Simulation summary

TiCpCl3 adsorbed on Si-terminated TiSi(210) (axes b < c < a)
functional: detailed balance with unit sticking on optB88-vdW//rev-vdW-DF2
remark: the same calculation in rev-vdW-DF2 missed its lab check on binding energies
log10(k_des/s⁻¹) at 200 °C: -4.0
log10(k_des/s⁻¹) at 300 °C: -0.1
log10(k_des/s⁻¹) at 400 °C: 2.5

adsorbed SiH4 on W(110)
functional: detailed balance with unit sticking on r²SCAN+rVV10//rev-vdW-DF2
remark: the same calculation in rev-vdW-DF2 missed its lab check on binding energies
log10(k_des/s⁻¹) at 200 °C: -17.7
log10(k_des/s⁻¹) at 300 °C: -11.8
log10(k_des/s⁻¹) at 400 °C: -7.7

Al(Me-amd)(CH3)2 adsorbed on Rh(111), Me-amd: N,N'-dimethylacetamidinate
functional: detailed balance with unit sticking on r²SCAN+rVV10//rev-vdW-DF2
remark: the same calculation in rev-vdW-DF2 missed its lab check on binding energies; some starts fell apart, so it may be short-lived; the slab's lower magnetic state isn't used
log10(k_des/s⁻¹) at 200 °C: -10.1
log10(k_des/s⁻¹) at 300 °C: -4.6
log10(k_des/s⁻¹) at 400 °C: -0.8

MoF3 adsorbed on the Si-terminated Mo5Si3(110) surface
functional: detailed balance with unit sticking on optB88-vdW//rev-vdW-DF2
remark: the same calculation in rev-vdW-DF2 missed its lab check on binding energies
log10(k_des/s⁻¹) at 200 °C: -16.2
log10(k_des/s⁻¹) at 300 °C: -10.1
log10(k_des/s⁻¹) at 400 °C: -6.0

SiF2 adsorbed on Mo(321)
functional: detailed balance with unit sticking on RPBE//rev-vdW-DF2
remark: the same calculation in rev-vdW-DF2 missed its lab check on binding energies
log10(k_des/s⁻¹) at 200 °C: -7.7
log10(k_des/s⁻¹) at 300 °C: -3.4
log10(k_des/s⁻¹) at 400 °C: -0.5

CH4 adsorbed on Ni-terminated δ-Ni2Si(100) (axes b < a < c)
functional: detailed balance with unit sticking on rev-vdW-DF2
remark: this method missed its lab check on binding energies
log10(k_des/s⁻¹) at 200 °C: 11.2
log10(k_des/s⁻¹) at 300 °C: 11.5
log10(k_des/s⁻¹) at 400 °C: 11.7

CH2CCH2 adsorbed on Mo/Si-terminated tetragonal MoSi2(110)
functional: detailed balance with unit sticking on RPBE//rev-vdW-DF2
remark: the same calculation in rev-vdW-DF2 missed its lab check on binding energies
log10(k_des/s⁻¹) at 200 °C: 3.9
log10(k_des/s⁻¹) at 300 °C: 6.3
log10(k_des/s⁻¹) at 400 °C: 8.0

H2O adsorbed on Si-terminated PtSi(011) (axes b < a < c)
functional: detailed balance with unit sticking on r²SCAN+rVV10//rev-vdW-DF2
remark: the same calculation in rev-vdW-DF2 missed its lab check on binding energies
log10(k_des/s⁻¹) at 200 °C: 8.5
log10(k_des/s⁻¹) at 300 °C: 9.7
log10(k_des/s⁻¹) at 400 °C: 10.4

Si3H8 adsorbed on Si-terminated Mo3Si(110)
functional: detailed balance with unit sticking on optB88-vdW//rev-vdW-DF2
remark: the same calculation in rev-vdW-DF2 missed its lab check on binding energies
log10(k_des/s⁻¹) at 200 °C: -1.4
log10(k_des/s⁻¹) at 300 °C: 2.2
log10(k_des/s⁻¹) at 400 °C: 4.7

HF adsorbed on the Si-terminated CoSi2(111) surface
functional: detailed balance with unit sticking on optB88-vdW//rev-vdW-DF2
remark: the same calculation in rev-vdW-DF2 missed its lab check on binding energies
log10(k_des/s⁻¹) at 200 °C: 11.6
log10(k_des/s⁻¹) at 300 °C: 11.9
log10(k_des/s⁻¹) at 400 °C: 12.1

Al(CH3)F2 adsorbed on the Al-terminated Al3Ta(110) surface
functional: detailed balance with unit sticking on r²SCAN+rVV10//rev-vdW-DF2
remark: the same calculation in rev-vdW-DF2 missed its lab check on binding energies
log10(k_des/s⁻¹) at 200 °C: -7.3
log10(k_des/s⁻¹) at 300 °C: -3.1
log10(k_des/s⁻¹) at 400 °C: -0.1

Si-terminated HfSi(210) (lattice constants b < c < a) with adsorbed HCN
functional: detailed balance with unit sticking on r²SCAN+rVV10//rev-vdW-DF2
remark: the same calculation in rev-vdW-DF2 missed its lab check on binding energies
log10(k_des/s⁻¹) at 200 °C: -3.2
log10(k_des/s⁻¹) at 300 °C: 0.4
log10(k_des/s⁻¹) at 400 °C: 2.8